Calculated properties

- the gas-phase ion-pair formation e⁻ + (CH2SiH3)2 → SiH3CHCH2SiH3⁺ + H⁻ + e⁻, parent molecule: 1,4-disilabutane: ωB97M-V//ωB97X-D3(BJ) (remark: not checked against measurements) thermochemical threshold at 0 K 10.16 eV
- the gas-phase dissociative ionization e⁻ + N2H2 → NH⁺ + NH + 2 e⁻, parent molecule: diazene: ωB97M-V//ωB97X-D3(BJ) (remark: a ground state's spin is unsure) thermochemical threshold at 0 K 18.68 eV
- reaction GeH(OH)(g) + e⁻ → Ge(OH)(g) + H⁻(g): B2GP-PLYP-D3(BJ)//ωB97X-D3(BJ) (remark: not checked against measurements) thermochemical threshold at 0 K 2.27 eV
- ScHCl + Cl⁺ + 2e⁻ channel in the electron ionization of gas-phase ScHCl2: r2SCAN-D4//ωB97X-D3(BJ) (remark: not checked against measurements) thermochemical threshold at 0 K 18.29 eV
- ion-pair dissociation channel e⁻ + C2H4 → CH2⁻ + CH2⁺ + e⁻ (gas phase), parent molecule: ethylene: PBE0-D3(BJ)//ωB97X-D3(BJ) (remark: not checked against measurements) thermochemical threshold at 0 K 17.15 eV
- dipolar dissociation (DD) channel e⁻ + TiCl2(OH) → Cl⁻ + [TiCl(OH)]⁺ + e⁻ (gas phase): PBE0-D3(BJ)//ωB97X-D3(BJ) (remark: not checked against measurements) thermochemical threshold at 0 K 8.55 eV
- gas-phase dissociative ionization e⁻ + ZnMe2(NMe3) → ZnMe2⁺ + NMe3 + 2 e⁻: B2GP-PLYP-D3(BJ)//ωB97X-D3(BJ) (remark: not checked against measurements) thermochemical threshold at 0 K 9.33 eV
- gas-phase dissociative electron attachment e⁻ + Cu(acac)(CNMe) → Cu(CNMe)⁻ (as loosely held pieces) + acac, CNMe: methyl isocyanide, acac: acetylacetonato: PBE0-D3(BJ)//ωB97X-D3(BJ) (remark: not checked against measurements) thermochemical threshold at 0 K 3.54 eV